Calculated properties

TaGaCd2As4 (Pmm2); GGA-PBEsol; a: 4.083 Å; unit cell dimension b: 8.308 Å; unit-cell parameter c: 6.022 Å; crystal density: 6.302 g/cm³; nearest-neighbor distance averaged over all atoms: 2.483 Å
In2SeS, sheet, +1.2% uniaxial strain along a shortest lattice vector; GGA-PBE; a: 4.036 Å; unit cell dimension b: 20.63 Å; nearest-neighbor distance averaged over all atoms: 2.592 Å; vertical height h between the lowest and highest atoms: 5.485 Å; shortest center-to-vertex distance in the Se coordination polyhedron: 2.661 Å; d_max from Se to its first coordination shell: 2.676 Å
ordered Hg0.375Zn0.625Se (Pm), -1% biaxial strain in the (001) plane; GGA-PBE; a: 7.194 Å; unit cell dimension b: 4.140 Å; unit-cell parameter c: 14.07 Å; crystal density: 6.273 g/cm³; nearest-neighbor distance averaged over all atoms: 2.520 Å; shortest center-to-vertex distance in the Se coordination polyhedron: 2.465 Å
AgSc2GeN4 (P-6m2); GGA-PBEsol; a: 3.590 Å; unit-cell parameter c: 9.120 Å; crystal density: 5.325 g/cm³; nearest-neighbor distance averaged over all atoms: 2.032 Å